First-principles data

DFT-PBEsol predicts that orthorhombic Y₂CuGe₆ (Amm2) has a D(E) averaged from about 0.2 eV below to about 0.2 eV above EF of 0.222 states/eV per atom.
rev-vdW-DF2 predicts that trigonal Ti₂SnSSe₅ (P3m1) has a D(E) averaged from about 0.2 eV below to about 0.2 eV above EF of 0.277 states/eV per atom.
rVV10 predicts that hexagonal HfCuPb (P6₃/mmc) (on the lattice of HfCuSn) has a D(E) averaged from about 0.2 eV below to about 0.2 eV above EF of 0.344 states/eV per atom.
DFT (r2SCAN) gives orthorhombic Cr₃BP (Cmcm) (on the lattice of Cr3CP) a D(E) averaged from about 0.2 eV below to about 0.2 eV above EF of 1.001 states/eV per atom.